1. amorphous WO3 with an OH density of 4.1 nm⁻², as a model of native W oxide, Mo(CO)6 adsorbed, surface cell area 1.46 nm², p = 10 Pa: transition-state theory on HSE06-D3(BJ)//r2SCAN+rVV10 (remark: not checked against measurements; one patch of a glass that a learned potential made) log10 of the equilibrium fractional coverage by the intact molecule at 250 °C, ignoring reactions -6.0